First-principles data

With HSEsol, we obtain for CsTlBr3 in Fm-3m a net magnetization of 0.00 Bohr magnetons per atom. With r2SCAN, we obtain for AuGaIn4Ni2 in R-3m, No. 166 a net magnetization of 0.00 Bohr magnetons per atom. With r²SCAN+rVV10, we obtain for BiGaSe2 in R-3m a net magnetization of 0.00 Bohr magnetons per atom. Calculations on GdGeKS4 in P21, No. 4 with PBE yield a net magnetization of 0.00 Bohr magnetons per atom. Calculations on rock-salt BrRb in Fm-3m, No. 225 with HSEsol yield a net magnetization of 0.00 Bohr magnetons per atom. With r2SCAN, we obtain for CsTe3Ti2 in P4/mmm, No. 123 (remark: the magnetic order is undecided) a net magnetization of 0.50 Bohr magnetons per atom. Calculations on O2SY2 in P63/mmc, No. 194 with r2SCAN yield a net magnetization of 0.00 Bohr magnetons per atom. With r²SCAN+rVV10, we obtain for NO3Tl in Pnma, No. 62 a net magnetization of 0.00 Bohr magnetons per atom. Calculations on BeBr3Cs2H in Pnma, No. 62 with HSE06+D3 yield a net magnetization of 0.00 Bohr magnetons per atom. Calculations on Ba3Cl3CsSi in Pm-3m, No. 221 with r2SCAN yield a net magnetization of 0.00 Bohr magnetons per atom. With r²SCAN+U, we obtain for CrMg2Mn2O8 in C2/m, No. 12 (remark: the magnetic order is undecided) a net magnetization of 0.62 Bohr magnetons per atom. With PBE, we obtain for CrCs2Te2 in Ibam, No. 72 a net magnetization of 0.80 Bohr magnetons per atom.